{"formula": "wz-Al0.75Sc0.25N alloyed with P at an anion fraction of 2.08%", "case": "stress-free, one quasi-random Al36Sc12PN47 cell", "xc": "r2SCAN+rVV10", "mean Born effective charge of P, ⊥ c [e]": -1.75, "mean Born dynamical charge of P along [0001] or [001] (c axis) [e]": -2.76}
{"formula": "wz-Al0.75Sc0.25N alloyed with P at an anion fraction of 8.33%", "case": "stress-free, one quasi-random Al36Sc12P4N44 cell", "xc": "r2SCAN+rVV10", "mean Born effective charge of P, ⊥ c [e]": -2.17, "mean Born dynamical charge of P along [0001] or [001] (c axis) [e]": -2.74}